DFT results

Within r2SCAN, La5Pd5Ag2 [C2/m] is found to have a width of hyperbolic range of 0.00 eV and a mean interband ε2 from 800 to 2500 nm of 32. BaGdCo2O5 [P4/mmm] was studied in r²SCAN+U, where its width of hyperbolic range equals 0.93 eV and its mean interband ε2 from 800 to 2500 nm equals 1.2. Within r2SCAN, ordered RhSn0.5Ge0.5 [Pmmn] is found to have a width of hyperbolic range of 0.00 eV and a mean interband ε2 from 800 to 2500 nm of 20. Within r2SCAN, ScZr2Rh3 [P4/mmm] is found to have a width of hyperbolic range of 0.00 eV and a mean interband ε2 from 800 to 2500 nm of 26. Within r2SCAN, YPd8Ag2 [C2/m] is found to have a width of hyperbolic range of 0.00 eV and a mean interband ε2 from 800 to 2500 nm of 39. Within r2SCAN, BaCu3Zn [P21/m] is found to have a width of hyperbolic range of 0.00 eV and a mean interband ε2 from 800 to 2500 nm of 32. Hf4AuAlN2 [P-6m2] was studied in r2SCAN, where its width of hyperbolic range equals 0.00 eV and its mean interband ε2 from 800 to 2500 nm equals 32. Pd2AgB [R3m] was studied in r2SCAN, where its width of hyperbolic range equals 0.07 eV and its mean interband ε2 from 800 to 2500 nm equals 12.